Computed values

At the HSE06 level, a (100) slab of Ge2 N1 Sc2 Y2 (I4/mmm, #139) (10.6 Å slab) (remark: doubtful: it includes the strain energy of another functional's geometry) shows a surface formation energy of 1.47 J/m^2. According to r2SCAN+rVV10, the point defect Zn_Ga in Ga2 Mn1 O8 Sb1 (Cmmm, #65) (1 of 4 replaced) has an electronic DOS in a window of about ±0.4 eV centered on the Fermi energy of 0.369 states/eV per atom, a near-E_F spin polarization of 69.32 %, a total magnetization of the cell of 3.018 μ_B and a maximum spin magnetic moment on a single atom of 2.362 μ_B. According to r²SCAN, the (11-20) surface of In5NP2Sb2 (R3m) (8.4 Å film) has a surface formation energy of 0.29 J/m^2. According to r2SCAN+rVV10, the neutral point defect Y_i in Y5Rh2Pt intermetallic (Fmmm, #69) (simulation box of 32 atoms) has an electronic DOS in a window of about ±0.4 eV centered on the Fermi energy of 0.751 states/eV per atom.